* Y2O3 (amorphous), reaction Y-O + H2 → Y-H + H-O of one molecule with one Y-O bond, single 2.29 Å bond picked for low TS energy, attacked Y 6-fold coordinated by O, leaving O 3-fold coordinated by Y with its other bonds at 104° and 151° to this one: rev-vdW-DF2 on r²SCAN+rVV10 geometries (remark: not checked against measurements; a learned potential made the glass; the search is unsure in glasses with a metal) encounter complex energy relative to the infinitely separated molecule and glass 0.30 eV
* an O vacancy near the interface of SiO2 on the polar faces of Al0.25Ga0.75N, 1.8 Å into the amorphous SiO2 from interface 2, the N face, (000-1), of Al0.25Ga0.75N against SiO2, at a site bonded to 1 Ga + 1 Si: DFT-HSE06 (remark: one site in one model; a metastable level; the defect moves or rebonds away from this site; not converged with the cell's size; this method missed its lab check; includes rebonding) vertical trap level above E_V of Al0.25Ga0.75N, charge state +1 → 0 4.09 eV, reorganisation energy released in charge state 0 after vertical charge transition from +1 2.73 eV, vertical trap level above E_V of Al0.25Ga0.75N, charge state 0 → +1 0.04 eV, reorganisation energy released in charge state +1 after vertical charge transition from 0 1.32 eV, total mass-weighted displacement, +1/0 13.5 amu^½ Å
* pristine Mo(110) after an uptake of 4.8 H atoms nm⁻², recoil ejection of MoH from the surface, recoil of 7.958 eV along the outward normal given to the entire MoH group with the ligands it shares with neighbours, 10 Mo–Mo, 1 Mo–H and 2 H–Mo bonds to the surface, Mo 1.10 Å beneath the top atom, cell area 0.84 nm², 0 K, one trajectory, leaving fragment counted as the kicked atoms and ligands that stayed on, excluding any that detached: r²SCAN molecular dynamics restoring force on the departing fragment at 13.99 fs 3.06 eV/Å, restoring force on the departing fragment at 27.19 fs 2.11 eV/Å, restoring force on the departing fragment at 44.79 fs 2.70 eV/Å, restoring force on the departing fragment at 62.39 fs 2.37 eV/Å, restoring force on the departing fragment at 84.39 fs 1.90 eV/Å, restoring force on the departing fragment at 110.79 fs 1.33 eV/Å
* AlN:Y (P63mc, [Y] = 1.3×10²¹ cm⁻³, 2.78% of Al sites), periodically repeated neutral dopants, lattice constants fixed at the undoped r2SCAN values, no SOC: HSE06 on r²SCAN geometries (remark: not checked against measurements) number of itinerant carriers in the host bands per dopant 0.00, calculated host E_g without dopants 5.582 eV